First-principles data

Crystal; Space group; System; Method; Remark; Result
dimerized Si(100) (2×1) carrying 2.5 F atoms/nm² on former OH sites of an adlayer of one OH and one H per dimer, with all OH lined up on one side of the row; -; recoil ejection of F from the surface, F atom 0.60 Å below the topmost atom, with 1 F-Si bond to the surface, recoil along the outward surface normal, 1.18 nm² cell, 0 K; r2SCAN molecular dynamics; "this method missed its lab check on differences between elements' cohesive energies; from the kinematics of one elastic head-on hit from behind, so not a sputtering threshold"; "min. He ion impact energy for threshold recoil 11.7 eV; min. Ne ion impact energy for threshold recoil 6.70 eV; min. Ar ion impact energy for threshold recoil 7.67 eV; min. Kr ion impact energy for threshold recoil 11.1 eV; min. Xe ion impact energy for threshold recoil 15.2 eV; threshold electron energy for knock-on ejection 55.0 keV"
tetragonal pentatungsten trisilicide; -; -; r2SCAN+rVV10//rev-vdW-DF2; -; enthalpy of formation at 298 K (harmonic approximation) -0.166 eV/atom
RuO adsorbed on the Ru(0001) surface precovered with 15.7 × 10^14 Si atoms/cm²; -; supercell area of 1.02 nm²; rev-vdW-DF2; "this method missed its lab check on clean surfaces; the layer is metastable"; "formation energy (reference species: Ru(s), H2O(g), H2(g)) -0.10 eV; change in adsorption energy relative to the clean surface (positive = weaker binding) -1.32 eV"
surface reaction Al(C2H5)2Br_ads → Al(C2H5)Br_ads + C2H5_ads on Al3Ta(110), Al termination; -; -; rev-vdW-DF2; "this method missed its lab check; no saddle was found on the path; the top lies below the separated reactants or products"; "peak energy of the proposed reaction pathway with respect to the adsorbed reactant 0.04 eV; E_max of the proposed path vs. gas-phase reactant -1.70 eV"
hydroxylated α-Al2O3(0001) with 15.3 bridge-bonded OH per nm², after HF adsorption of 4.4 per nm²; -; 1.37 nm² supercell; r2SCAN+rVV10; a rebuilt layer, which a real surface needn't reach; "mean atoms-in-molecules (AIM) charge by Bader partitioning for added F with Al coordination number 2 -0.91 e; r(F-Al), average bond length for added F atoms bonded to 2 Al 1.845 Å"
perovskite SrTiO3 with 2 substitutional Y_Sr and 1 V_Sr in 4 formula units; -; lowest-energy configuration found, zero stress, space group Pm, pseudocubic axes with a ≤ b ≤ c; r2SCAN+rVV10; "not checked against measurements; the cell is polar, so this may be a frozen ferroelectric's response; omits the quantum motion that keeps real SrTiO3 non-polar; includes local shifts around the defects"; P_ion (formal charges) 31.1 μC cm⁻²
IrAl intermetallic; Pm-3m, cubic; self-supporting film (orientation (100), thickness 0.45 nm), 3 atomic layers, Al-terminated on both sides, T = 300 K, transport along [010]; r²SCAN; not checked against measurements; "ballistic electrical conductance per unit width with a rigid -0.2 eV shift of the Fermi level 4.64 G₀/nm; ballistic electrical conductance per unit width with a rigid -0.1 eV shift of the Fermi level 5.07 G₀/nm; ballistic electrical conductance per unit width with a rigid +0.1 eV shift of the Fermi level 6.42 G₀/nm; ballistic electrical conductance per unit width with a rigid +0.2 eV shift of the Fermi level 6.74 G₀/nm"
O at the coincidence interface of Rh(111) with TiN(001); -; one solute atom per 1.00 nm², matched at 16:11 surface cells, rotated by 4.3°, TiN strained by 2.4% and -0.8%; r²SCAN; "not checked against measurements; an idealized interface, with no sites tried inside the TiN; the host has moments that may be an artifact"; interstitial-solute segregation energy to the Rh fracture surface from bulk rhodium (negative for favorable segregation) -3.23 eV